First-principles data

With HSE06, we obtain for a Mg self-interstitial in CdMgO2 in Cm (remark: further charges may be stable) a (+2/+1) defect level above the top of the valence band of 2.17 eV, a (+2/+1) defect level below the bottom of the conduction band of 0.25 eV, a (+1/0) defect level above the top of the valence band of 2.36 eV and a (+1/0) defect level below the bottom of the conduction band of 0.06 eV.

Calculations on substitutional F on the Se site in Sn2TeSe6 in C2/m (4i site at (0.17, 0, 0.09)) with HSE06 (remark: further charges may be stable) yield a (+1/0) defect level above the top of the valence band of 0.59 eV and a (+1/0) defect level below the bottom of the conduction band of 0.00 eV.

Calculations on a (110) slab of spinel Ga2MgO4 in Fd-3m (outermost layer half a layer of Ga, subsurface O, from the bulk band edges) with HSE06 yield an electron affinity (EA) of 2.6 eV.

With r2SCAN, we obtain for the (110) surface of Sc4TiN5 in I4/mmm (ending in Sc4TiN5 over Sc4TiN5) a perpendicular relaxation of the outermost titanium atoms away from the slab's central plane of -0.28 Å and a perpendicular relaxation of the outermost scandium atoms away from the slab's central plane of -0.03 Å.

Calculations on a (010) slab of C14H16CuN6S2 in Cmc2_1 (outermost layer N, subsurface 2 H, from the bulk band edges) with HSE06 yield an electron affinity (EA) of 3.3 eV.

With r2SCAN+rVV10, we obtain for a disordered solid solution of HfSe1.125S1.875 in P2_1/m a mean separation between nearest-neighbor hafnium and selenium atoms of 2.74 Å, a mean separation between nearest-neighbor hafnium and sulfur atoms of 2.67 Å, a mean separation between nearest-neighbor selenium atoms of 2.35 Å, a mean separation between nearest-neighbor selenium and sulfur atoms of 2.22 Å and a mean separation between nearest-neighbor sulfur atoms of 2.08 Å.

With r2SCAN+rVV10 with HSE06 band edges, we obtain for interstitial H in Sb2Te2S in R-3m (at the chemical potential limit most favorable to the defect) a formation energy in the +1 charge state with the Fermi level at the valence band maximum of 1.29 eV, a formation energy in the 0 charge state with the Fermi level at the valence band maximum of 1.75 eV and a formation energy in the -1 charge state with the Fermi level at the valence band maximum of 2.29 eV.

With r2SCAN with HSE06 band edges, we obtain for a N antisite on the Sn site in SnMgN2 in I-42d (Δμ from equilibrium with the host's decomposition products) a formation energy in the +1 charge state with the Fermi level at the valence band maximum of 5.54 eV, a formation energy in the 0 charge state with the Fermi level at the valence band maximum of 7.55 eV and a formation energy in the -1 charge state with the Fermi level at the valence band maximum of 10.06 eV.

Calculations on the (20-1) surface of MnTa2Se6 in C2/m (ending in Se over 2 Se) with r2SCAN+rVV10 yield a work function of 5.2 eV.

Calculations on a (001) slab of X2-Er2SiO5 in C2/c (outermost layer Er, subsurface O, O, O, Er and 2 O) with r2SCAN yield a surface energy σ of 1.5 J/m².

Calculations on Co on Nb's site in AgNb3O8 in Ibam (site 8j at 0.24 0.23 0) with r2SCAN with HSE06 band edges (remark: further charges may be stable) yield an emission FWHM at room temperature for electron capture in charge state -1 of 0.50 eV.

With r2SCAN, we obtain for a self-trapped hole (STH) in CsBF4 in Pnma a polaron self-trapping energy of 1.95 eV, an energy level above the valence band maximum of 4.98 eV, a lattice distortion energy of 3.03 eV and a hopping energy barrier E_hop of 0.17 eV.

With r2SCAN, we obtain for the (0001) surface of LaIr5 in P6/mmm (ending in half a plane of LaIr2 over 3 Ir) a perpendicular relaxation of the outermost lanthanum atoms away from the slab's central plane of -0.45 Å and a perpendicular relaxation of the outermost iridium atoms away from the slab's central plane of -0.07 Å.

Calculations on the (001) surface of NbPt2Zn in P4/mmm (ending in half a plane of Zn over Pt) with r2SCAN yield a perpendicular relaxation of the outermost zinc atoms away from the slab's central plane of -0.21 Å.

Calculations on a (010) slab of Al(OH)2I·2H2O in C2/c (outermost layer 2 H, subsurface 2 O, from the bulk band edges) with r2SCAN+rVV10 yield an electron affinity (EA) of 1.6 eV.

Calculations on substitutional C on the As site in GeSi2As3 in C2/m (4i site at (0.33, 0, 0.33)) with r2SCAN+rVV10 with HSE06 band edges yield a (0/-1) defect level above the top of the valence band of 0.26 eV and a (0/-1) defect level below the bottom of the conduction band of 0.99 eV.